formula  space group  system  functional  remark  result
ZrPN3  C2/c, #15  -  r²SCAN  -  highest phonon frequency 1185 cm-1; highest longitudinal phonon frequency at gamma 1149 cm-1; mean phonon frequency 512 cm-1; Debye temperature of the mean phonon frequency 983 K; widest phonon gap 113 cm-1; zero point energy 95.3 meV/atom
NaH2PO4·H2O  Pna2_1, #33  -  r²SCAN  -  theoretical least direct gap 5.96 eV
WMoSe4  P-6m2, #187  -  r2SCAN+rVV10 and r2SCAN  -  electron Frohlich coupling 0.020; electron polaron binding 0.71 meV; electron polaron mass 0.56 m_e; hole Frohlich coupling 0.026; hole polaron binding 0.90 meV; hole polaron mass 0.90 m_e
chalcopyrite magnesium silicon phosphide  -  -  r²SCAN  -  mean on site force constant (Mg) 101 N/m; mean on site force constant (Si) 242 N/m; mean on site force constant (P) 189 N/m
Ca5Ge2P6  Pbam  -  r²SCAN  may be too low, without LO-TO splitting  highest phonon frequency 368 cm-1
rhombohedral AgBiSe2  R-3m  electrons  HSE06+SOC  -  highest power factor over relaxation time (with a coefficient of at least 100 microvolt per K, 300 K) 4.7 ×10¹⁰ W/(m K² s); highest power factor over relaxation time (with a coefficient of at least 100 microvolt per K, 600 K) 14 ×10¹⁰ W/(m K² s); highest power factor over relaxation time (with a coefficient of at least 100 microvolt per K, 900 K) 38 ×10¹⁰ W/(m K² s)
Sr2CaIn2As4  C2/m, #12  mobile electrons  HSE06+SOC  -  Seebeck coefficient at 900 K (doping 1e+18 per cm³) -360 μV/K; Seebeck coefficient at 900 K (doping 1e+19 per cm³) -385 μV/K; Seebeck coefficient at 900 K (doping 1e+20 per cm³) -212 μV/K; Seebeck coefficient at 900 K (doping 1e+21 per cm³) -70 μV/K
tritin tetroxide (Sn3O4)  P4_2/mbc, #135  -  r²SCAN  -  energy above hull 38 meV/atom; cohesive energy 4.59 eV/atom; density 5.96 g/cm³; formation energy with spin-orbit coupling -1.554 eV/atom
SmCdGa  P-62m, #189  mobile electrons  r2SCAN+SOC  The undoped crystal's own electrons and holes change the coefficient by 10 μV/K or more up to 10²¹ per cm³ at 300 K, up to 10²¹ at 600 K and up to 10²¹ at 900 K, and the second set's often at heavier doping and lower temperature too. Those values hang on the overlap, and on giving electrons and holes the same relaxation time. r2SCAN can close a real gap. In the DFT code and without spin-orbit coupling, HSE06 gives these bands no gap  Seebeck coefficient at 600 K (doping 1e+18 per cm³) -26 μV/K; Seebeck coefficient at 600 K (doping 1e+19 per cm³) -26 μV/K; Seebeck coefficient at 600 K (doping 1e+20 per cm³) -28 μV/K; Seebeck coefficient at 600 K (doping 1e+21 per cm³) -35 μV/K
chalcopyrite CuBSe2  -  mobile electrons  HSE06+SOC  -  highest power factor over relaxation time (with a coefficient of at least 100 microvolt per K, 300 K) 2.8 ×10¹⁰ W/(m K² s); highest power factor over relaxation time (with a coefficient of at least 100 microvolt per K, 600 K) 31 ×10¹⁰ W/(m K² s)
BaScBS4  P2_1/m, #11  -  r²SCAN  has imaginary modes  electronic permittivity 5.93; refractive index 2.43; birefringence 0.161; reflectance below the gap 0.174; electronic polarisability 21.9 Å³ per formula unit; highest polar longitudinal frequency 692 cm-1
Y2AgCuO4  P-6m2  electrons  HSE06+SOC  -  Seebeck coefficient at 300 K (doping 1e+18 per cm³) -486 μV/K; Seebeck coefficient at 300 K (doping 1e+19 per cm³) -290 μV/K; Seebeck coefficient at 300 K (doping 1e+20 per cm³) -117 μV/K; Seebeck coefficient at 300 K (doping 1e+21 per cm³) -35 μV/K
AgBS2  C2/c, #15  -  r2SCAN+rVV10  has imaginary modes; without LO-TO splitting  highest zone-center phonon 796 cm-1
Cs2Rb2ZnAs2  R-3m, #166  -  r2SCAN+rVV10  -  rms displacement along one axis at 0 K (Cs) 0.053 Å; rms displacement along one axis at 0 K (Rb) 0.062 Å; rms displacement along one axis at 0 K (Zn) 0.054 Å; rms displacement along one axis at 0 K (As) 0.056 Å
yttrium oxyfluoride (YOF)  Pnma, #62  free holes  r2SCAN+SOC  -  Seebeck coefficient at 900 K (doping 1e+18 per cm³) 874 μV/K; Seebeck coefficient at 900 K (doping 1e+19 per cm³) 676 μV/K; Seebeck coefficient at 900 K (doping 1e+20 per cm³) 478 μV/K; Seebeck coefficient at 900 K (doping 1e+21 per cm³) 280 μV/K
Ca3(SeO4)(TeO3)2  P2_1, #4  at 300 K  r²SCAN  -  cubic forces at classical thermal displacements percent of harmonic 16; four phonon percent of heat carrying phonons scattering 34; tunnelling percent of conductivity 51